* As₂AuK₄Rb [R-3m]: AM05 (remark: doubtful: it includes the strain energy of another functional's geometry) formation energy per atom -0.4 eV/atom
* MgPb₂Se₅Sn₂ [R-3m]: DFT (PBEsol) formation energy per atom -0.6 eV/atom
* As₂Mg₄NaP [P4/mmm]: DFT (PBEsol) formation energy per atom -0.5 eV/atom
* Au₃Co [Pm-3m]: r2SCAN meta-GGA (remark: not the ground state) formation energy per atom 0.1 eV/atom
* AlGaIn₂Sb₄ [R3m]: LAK (remark: doubtful: it includes the strain energy of another functional's geometry) formation energy per atom -0.3 eV/atom
* AuBa₄Rh [C2/m]: DFT-LDA formation energy per atom -0.3 eV/atom
* Al₇Ba₂Ir₂Tl [P2/m]: DFT-LDA (remark: doubtful: it includes the strain energy of another functional's geometry) formation energy per atom -0.4 eV/atom
* Ga6P2AsSb3 [P3m1]: r2SCAN meta-GGA formation energy per atom -0.3 eV/atom